Computed values

formula, space group, functional, result, expt.
pyrochlore In2Ge2O7, -, r²SCAN, ρ_calc 7.00 g/cm3; formation energy with respect to competing phases -8 meV per atom; cohesive energy per atom 4.79 eV atom⁻¹, -
Mo3Rb2O10, C2/c, r²SCAN, ρ_calc 3.88 g/cm3; formation energy with respect to competing phases -6 meV per atom; cohesive energy per atom 5.33 eV atom⁻¹, -
InV3O8, P1, r2SCAN+U, ρ_calc 4.41 g/cm3; formation energy with respect to competing phases 88 meV per atom, -
arsenopyrite-type FeSbS, -, r2SCAN+rVV10, ρ_calc 7.13 g/cm3; formation energy with respect to competing phases 59 meV per atom; cohesive energy per atom 3.89 eV atom⁻¹, "density = 6.72 g/cm³ (gudmundite, mineral, specific gravity)"
Cu6CrO8, Fm-3m, r²SCAN, ρ_calc 5.11 g/cm3; formation energy with respect to competing phases 103 meV per atom; cohesive energy per atom 4.26 eV atom⁻¹, -
B1 ZnO, -, r²SCAN, ρ_calc 6.96 g/cm3; formation energy with respect to competing phases 103 meV per atom; cohesive energy per atom 3.69 eV atom⁻¹, density = 6.91 g/cm³ (rock salt); ZnO (P63mc): cohesive energy = 728.18 kJ/mol (enthalpy of atomisation at 298.15 K)
FeV, Pm-3m, r²SCAN, ρ_calc 7.01 g/cm3; formation energy with respect to competing phases 55 meV per atom; cohesive energy per atom 4.72 eV atom⁻¹; DOS(E_F) 0.81 per eV per atom, -
VMg6O8, Fm-3m, r2SCAN+U, ρ_calc 3.64 g/cm3; formation energy with respect to competing phases 25 meV per atom, -
NaScS2, R-3m, r²SCAN, ρ_calc 2.73 g/cm3; formation energy with respect to competing phases -168 meV per atom; cohesive energy per atom 4.77 eV atom⁻¹, -
PmTl3Se3, P2_1/m, r2SCAN+rVV10, ρ_calc 7.23 g/cm3; formation energy with respect to competing phases 11 meV per atom, -